a single Mo adatom on Co(0001) with Ti in a quarter of its top layer
functional: RPBE
remark: not checked against measurements; the added element's arrangement is assumed
lowest hopping diffusion barrier: 1.206 eV
barrier for replacement of a surface-layer atom by the adatom (exchange process): 1.599 eV

single Co adatom on Cu(111) with 0.25 ML In substituted into the top layer
functional: RPBE
remark: not checked against measurements; the added element's arrangement is assumed
lowest hopping diffusion barrier: 0.491 eV
barrier for replacement of a surface-layer atom by the adatom (exchange process): 0.680 eV

Mo/Rh(111) (single Mo adatom, 0.25 ML C)
functional: GGA-PBEsol
remark: not checked against measurements; the search for paths was incomplete; the added element's arrangement is assumed
lowest hopping diffusion barrier: 1.528 eV

a single Pt adatom on bare β-Si3N4(0001)
functional: rev-vdW-DF2
remark: the same calculation in r2SCAN+rVV10 missed its lab check on barriers; the surface is metastable, as it has a lower form
lowest hopping diffusion barrier: 2.208 eV